Crystal & Space group & Method & Result \\
\hline
BaFNSr & R3m, No. 160 & G0W0 from r²SCAN & calculated G₀W₀ quasiparticle band gap 2.79 eV \\
Hf$_9$N$_8$Te$_8$(01-12) surface & R-3m, No. 166 & r²SCAN & vacuum work function 5.0 eV \\